Computed values

Compound	Symmetry	observed	Method	Result
orthorhombic thallium(I) iodide	-	density = 7.07 g/cm³ (α, rhombic, 293 K)	optB86b-vdW	density 7.12 g/cm³; energy above competing phases -152 meV/atom
Au2Si2Y	No. 139	-	r2SCAN	density 9.74 g/cm³; energy above competing phases 7 meV/atom; cohesive energy 4.66 eV/atom; states at Fermi level 0.23 per eV per atom
O13Sr2Ti6	No. 12	-	r2SCAN+U	density 4.28 g/cm³; energy above competing phases 16 meV/atom
GeO5Sr3	No. 108	-	r2SCAN	density 5.18 g/cm³; energy above competing phases 24 meV/atom; cohesive energy 5.38 eV/atom
MoNb2O6	No. 162	-	r2SCAN+rVV10	density 6.02 g/cm³; energy above competing phases 115 meV/atom; cohesive energy 6.60 eV/atom; states at Fermi level 0.04 per eV per atom
CuMg4Y	No. 65	-	r2SCAN	density 3.15 g/cm³; energy above competing phases -3 meV/atom; cohesive energy 2.61 eV/atom; states at Fermi level 0.49 per eV per atom
ScTaO4 (scandium tantalate)	No. 109	-	r2SCAN	density 6.76 g/cm³; energy above competing phases 28 meV/atom; cohesive energy 7.34 eV/atom
Ca18Ga18S27Se17Te	No. 156	-	vdW-DF-cx	density 3.67 g/cm³; energy above competing phases 33 meV/atom